DFT results

## Aurivillius-phase SrBi2Ta2O9 [Cmc21]
DFT (r2SCAN) results
average QTAIM charge of Sr: 1.63 e
average QTAIM charge of Bi: 1.98 e
average QTAIM charge of Ta: 3.02 e
average QTAIM charge of O: -1.29 e

## Ba6PSe2Cl3 [C2/m]
r2SCAN+rVV10 results
volume-normalized absorption cross section of a small nanosphere in water (400–700 nm): 6.0 μm²/μm³
volume-normalized absorption cross section of a small nanosphere in water (700–1350 nm): 30 μm²/μm³

## NiNb2O6 [P-1]
r2SCAN+U results
average QTAIM charge of Ni: 1.43 e
average QTAIM charge of Nb: 2.77 e
average QTAIM charge of O: -1.16 e

## C₉H₁₂INO₃ [P2₁]
r2SCAN+rVV10 results
modulus of rigidity (G): 6.1 GPa
Young's modulus of elasticity: 16.3 GPa
Poisson coefficient: 0.33
mass per unit volume: 1.97 g/cc
incompressibility K: 15.1 GPa
elastic anisotropy (universal index): 1.8

## Sn₅GeSb₄ [I4/mmm]
r2SCAN+rVV10 results
real part ε1 of the complex permittivity for 633 nm light: -37
imaginary part of the dielectric constant at a wavelength of 633 nm: 23

## Ba₂Au₅Sb₃ [Ibam], 121Sb Mössbauer spectrum
r2SCAN+rVV10 results
site-averaged isomer shift δIS (rel. to InSb): -0.06 mm/s

## Cs₂NaSbCl₆ double perovskite
r2SCAN+rVV10 results
CBM effective mass: 0.63 m_0

## CaCuAs₂O₇ [P2₁/c]
DFT (r2SCAN) results
44 component of the elastic stiffness tensor in Voigt notation: 38.8 GPa
55 component of the elastic stiffness tensor in Voigt notation: 45.2 GPa
66 component of the elastic stiffness tensor in Voigt notation: 48.5 GPa
15 component of the elastic stiffness tensor in Voigt notation: -19.7 GPa
25 component of the elastic stiffness tensor in Voigt notation: -10.8 GPa
35 component of the elastic stiffness tensor in Voigt notation: 10.9 GPa

## SrPd₆Ga₁₂ [R3̄m]
DFT (r2SCAN) results
CIE L*: 84
redness (a*): 1
CIELAB b* (+ yellow, − blue): -2
chroma (C*ab): 2

## CaLaPd₂P₂ [P6₃/mmc]
DFT (r2SCAN) results
unscreened Drude plasma energy: 3.75 eV
smallest principal Drude plasma energy ħω_p: 0.60 eV
lowest plasmon frequency: 14.14 eV
solar absorptance αs (opaque): 55 %
visible light transmission (VLT) through a 10 nm film: 44 %
width of the hyperbolic region: 0.39 eV

## Tl₂CeAs₂O₆ [C2/m]
r2SCAN + SOC results
valence-band spin splitting Δv: 0.00 meV
valence-band spin-splitting coefficient α: 0.00 eV Å
conduction-band spin splitting: 0.00 meV
conduction band spin splitting parameter αc: 0.00 eV Å

## SrBi₄Cu₃O₁₂ [Im3̄]
DFT (r2SCAN) results
shortest Cu–O bond length: 1.95 Å
shortest Bi–O bond length: 2.23 Å
shortest Sr–O bond length: 2.89 Å

## Mg₂Rh₄InGe [P4/mmm]
DFT (r2SCAN) results
rhodium electric field gradient (Vzz): -1.21 ×10²¹ V/m²
asymmetry parameter η of the Rh EFG tensor: 0.43
indium electric field gradient (Vzz): 0.01 ×10²¹ V/m²
germanium electric field gradient (Vzz): -0.06 ×10²¹ V/m²
asymmetry parameter η of the Ge EFG tensor: 0.00
abs(CQ) for Ge: 0.272 MHz

## YScS₃ [Pnma]
DFT (r2SCAN) results
average QTAIM charge of Y: 2.04 e
average QTAIM charge of Sc: 1.87 e
average QTAIM charge of S: -1.31 e

## Ba₂CaB₆O₁₂ [R3̄c]
DFT (r2SCAN) results
5p-projected electron count per Ba site in the occupied bands: 5.9
centre of gravity of the occupied Ba 5p states with respect to the top of the valence band: -9.96 eV
2p-projected electron count per B site in the occupied bands: 1.1
centre of gravity of the occupied B 2p states with respect to the top of the valence band: -4.71 eV
2p-projected electron count per O site in the occupied bands: 5.0
centre of gravity of the occupied O 2p states with respect to the top of the valence band: -2.65 eV

## Tl2SrCu2F7 [I4/mmm]
hybrid DFT (HSE06) results
computed Eg^dir: 0.44 eV

## PtSiSb [P21/c]
DFT (r2SCAN) results
mh* along [101̄]: 0.15 m_0
hole effective mass along the b axis: 0.38 m_0
mh* along [101]: 0.93 m_0

## CuBr₂ [C2/m]
r2SCAN+rVV10 results
46 component of the elastic stiffness tensor in Voigt notation: -1.2 GPa

## MgZn₅ [Cmmm]
DFT (r2SCAN) results
average Bader volume per Mg atom: 5.8 Å³
average Bader volume per Zn atom: 17.0 Å³

## Ag₂AuGe [C2/c]
DFT (r2SCAN) results
4d-projected electron count per Ag site in the occupied bands: 9.8
EF-referenced center of mass of the occupied Ag 4d partial DOS: -4.81 eV
5d-projected electron count per Au site in the occupied bands: 9.7
EF-referenced center of mass of the occupied Au 5d partial DOS: -4.88 eV
4s-projected electron count per Ge site in the occupied bands: 1.7
EF-referenced center of mass of the occupied Ge 4s partial DOS: -8.47 eV

## BiRhO₃ [R3c]
DFT (r2SCAN) results
convex hull distance ΔE_hull: 37 meV/atom
cohesive energy Ec: 4.31 eV per atom
mass per unit volume: 9.65 g/cc
heat of formation with spin-orbit effects included: -0.972 eV per atom

## LaPuCd2Sb2O2 [P4mm]
DFT (r2SCAN) results
5d-projected electron count per La site in the occupied bands: 1.4
centre of gravity of the occupied La 5d states with respect to the top of the valence band: -4.39 eV
4f-projected electron count per La site in the occupied bands: 0.2
centre of gravity of the occupied La 4f states with respect to the top of the valence band: -3.34 eV
6d-projected electron count per Pu site in the occupied bands: 1.5
centre of gravity of the occupied Pu 6d states with respect to the top of the valence band: -4.69 eV

## Y₂Ir₂Al [C2/c]
DFT (r2SCAN) results
real part ε1 of the complex permittivity for 633 nm light: -0.42
imaginary part of the dielectric constant at a wavelength of 633 nm: 16

## AgSbF₆ [P4₂/mcm]
DFT (r2SCAN) results
average Bader volume per Ag atom: 20.1 Å³
average Bader volume per Sb atom: 8.2 Å³
average Bader volume per F atom: 14.7 Å³

## Ti₄AuSnN₂ [P6̄m2]
DFT (r2SCAN) results
volume: 13.8 Å³ per atom

## CuAl2Se3I [Cm]
r2SCAN+rVV10 results
3d-projected electron count per Cu site in the occupied bands: 9.8
centre of gravity of the occupied Cu 3d states with respect to the top of the valence band: -1.60 eV
3p-projected electron count per Al site in the occupied bands: 1.7
4p-projected electron count per Se site in the occupied bands: 4.7
centre of gravity of the occupied Se 4p states with respect to the top of the valence band: -3.76 eV
5p-projected electron count per I site in the occupied bands: 5.2

## Ca₂Pt₄Ge₃Bi [P4̄m2]
DFT (r2SCAN) results
average Bader volume per Ca atom: 14.0 Å³
average Bader volume per Pt atom: 25.1 Å³
average Bader volume per Ge atom: 16.9 Å³
average Bader volume per Bi atom: 23.3 Å³

## LaPtSi₂ [Cmcm]
DFT (r2SCAN) results
DOS at EF: 0.33 per eV per atom

## HgNiF₂ [Fdd2]
r2SCAN+U results
absolute value of the spin moment μS at the Ni site (SOC included): 1.69 μB

## C₅H₁₅B₁₀IO₂ [P1̄]
hybrid DFT (HSE06) results
computed Eg^dir: 4.96 eV
computed energy gap including spin-orbit interaction: 4.70 eV
computed minimum direct band gap with spin-orbit coupling: 4.72 eV

## CaNiIrGa₂ [I4̄m2]
DFT (r2SCAN) results
formation energy: -0.56 eV per atom

## KCaZnBr₅ [C2/c]
r2SCAN+rVV10 shifted to the HSE06 gap results
principal refractive index at 589 nm (axis close to the bc-plane normal): 1.76
refractive index nb at 589 nm: 1.78
principal index of refraction at λ = 589 nm with vibration direction 8° from c: 1.79